Calculated properties

compound & space group & theory & result \\
\hline
tetragonal HfPb2O4 & P4_2/mbc, No. 135 & PBEsol & formation energy -2.14 eV/atom \\
tetragonal SnAuNi2 & I4/mmm, No. 139 & HSE06 & theoretical band gap 0.00 eV \\
Ga2AlP2As & Imm2 & r2SCAN & formation energy -0.56 eV/atom \\
rhombohedral AlGa2Ca4 & R-3m, No. 166 & SevenNet-0 (machine-learned potential) & bulk modulus 29 GPa \\
CaZrSiGeO7 & P1 & PBEsol & formation energy -2.84 eV/atom \\
tetragonal NiZnY2B2N2 & P-4m2, No. 115 & PBEsol & formation energy -1.06 eV/atom \\
orthorhombic Ag2MgSiS4 & Pmn2_1, No. 31 & PET-OMAD-S (machine-learned potential) & elastic Debye temperature 250.5 K \\
SiGeO4 & I-4m2 & RPA@r²SCAN & formation energy -2.31 eV/atom \\